1. tetragonal Ti2VGe2 in P4/mbm, (100)-oriented surface, 13.1-Å-thick slab: r2SCAN+D3(BJ)-ATM (remark: doubtful: it includes the strain energy of another functional's geometry) surface energy 2.4 J/m2
2. tetragonal Sc5Pt4Ga in P4/mmm, (110)-oriented surface, 9.3-Å-thick slab: SG4 (remark: doubtful: it includes the strain energy of another functional's geometry) surface energy 1.4 J/m2
3. Y3GeTe2 in C2/m, (010) surface, 12.7 Å film: DFT (PBEsol) surface energy 1.4 J/m2
4. Ti3PdAl2 in Cmmm, (100) surface, 3.8 Å film: EAM (force field) surface energy 1.3 J/m2
5. cubic ZrAgZn2 in Fm-3m, (110)-oriented surface, 6.8-Å-thick slab: DFT (PBEsol) surface energy 1.5 J/m2
6. tetragonal WPd3Cu2 in P4/mmm, (110)-oriented surface, 7.8-Å-thick slab: r2SCAN+SOC (remark: doubtful: it includes the strain energy of another functional's geometry) surface energy 2.1 J/m2
7. monoclinic ZrTi5C6 in C2/m, (010)-oriented surface, 9.3-Å-thick slab: r2SCAN+SOC (remark: doubtful: it includes the strain energy of another functional's geometry) surface energy 3.8 J/m2
8. Sc2PBi in R-3m, (11-20) surface, 5.7 Å film: BEEF-vdW (remark: doubtful: it includes the strain energy of another functional's geometry) surface energy 1.2 J/m2
9. orthorhombic La2Al2Ge in Cmcm, (100)-oriented surface, 8.2-Å-thick slab: DFT (PBEsol) (remark: doubtful: the cells may differ in a second way, such as a distortion that only some of them made, so their differences needn't come from the stated change) surface energy 1.1 J/m2
10. Cs2SiH2F4 in C2/m, (010) surface, 8.8 Å film: SevenNet-l3i5 (machine-learned potential) surface energy 0.3 J/m2
11. trigonal Hf2CuZn6 in P-3m1, (10-10)-oriented surface, 9.2-Å-thick slab: PET-OMat-S (machine-learned potential) surface energy 1.3 J/m2
12. monoclinic LiAuS2 in C2/m, (100)-oriented surface, 13.4-Å-thick slab: r2SCAN meta-GGA surface energy 0.2 J/m2
13. orthorhombic Pd3Au2Al in Cmmm, (010)-oriented surface, 12.4-Å-thick slab: r2SCAN+SOC (remark: doubtful: it includes the strain energy of another functional's geometry) surface energy 1.6 J/m2
14. tetragonal CrAu8 in I4/mmm, (110)-oriented surface, 12.2-Å-thick slab: r2SCAN+rVV10 (remark: doubtful: it includes the strain energy of another functional's geometry) surface energy 1.3 J/m2
15. rhombohedral NiAgCu3 in R3m, (11-20)-oriented surface, 7.8-Å-thick slab: PET-OMat-S (machine-learned potential) surface energy 1.4 J/m2
16. trigonal Ti3IrCo2 in P-3m1, (10-10)-oriented surface, 7.3-Å-thick slab: r2SCAN meta-GGA (remark: doubtful) surface energy 2.6 J/m2
17. tetragonal Hf4CuZn in P4/mcc, (101)-oriented surface, 5.9-Å-thick slab: r2SCAN meta-GGA surface energy 1.9 J/m2
18. monoclinic Zr2AlSi2 in C2/c, (010)-oriented surface, 5.2-Å-thick slab: HSE06 hybrid DFT (remark: doubtful: it includes the strain energy of another functional's geometry) surface energy 1.8 J/m2
19. monoclinic SrCaAg in C2/m, (110)-oriented surface, 12.1-Å-thick slab: HSE06 hybrid DFT (remark: doubtful: it includes the strain energy of another functional's geometry) surface energy 0.6 J/m2
20. orthorhombic Ca2CdSb2 in Cmc2_1, (100)-oriented surface, 9.2-Å-thick slab: DFT (PBEsol) surface energy 0.8 J/m2
21. tetragonal Sc4Ru3Co in I4/mmm, (100)-oriented surface, 8.9-Å-thick slab: DFT (PBEsol) surface energy 2.1 J/m2
22. BeCd2SeTe2 in I-4m2, (100) surface, 8.5 Å film: HSE06 hybrid DFT surface energy 0.3 J/m2
23. tetragonal Zn3Se2Te in I-4m2, (100)-oriented surface, 8.2-Å-thick slab: r2SCAN+SOC (remark: doubtful: it includes the strain energy of another functional's geometry) surface energy 0.4 J/m2
24. tetragonal SrPd2InSi in P4/nmm, (100)-oriented surface, 8.7-Å-thick slab: CHGNet 0.3.0 (machine-learned potential) surface energy 0.5 J/m2